Calculated properties

## bare AlN (10-10) substrate, surface Al atom (bonded to 3 N, and to F of the adsorbate; 0.1 Å above the adsorbate-free surface's top heavy atom; one of 2 alike) beside reacted BF3 (split into BF2 (on Al and N) and F (on Al)), adsorbate coverage of 1.08 per nm²
r2SCAN ΔSCF on r2SCAN+rVV10 geometries results
remark: its lab check passed, but had no case like this; other products may be lower
Al 2p3/2 chemical shift referenced to the substrate's own Al 2p3/2 line: 0.93 eV
initial-state contribution to the Al 2p3/2 core-level shift relative to the substrate peak: 0.40 eV
relaxation contribution to the Al 2p3/2 chemical shift with respect to the substrate peak: 0.53 eV

## hydroxylated α-Al2O3(0001) slab carrying 15.3 bridging OH groups per square nanometer of surface, Al atom (in a molecule with no bond to the surface; bonded to 3 C) of intact adsorbed Al2Me6, adsorbate coverage of 0.73 per nm²
HSE06 ΔSCF on r2SCAN+rVV10 geometries results
remark: not checked against measurements; partly dissociated, with a bond stretched by over 18%
core-level Al 2p3/2 binding-energy shift (relative to Al bonded to 4 C in gaseous Al2Me6): -2.12 eV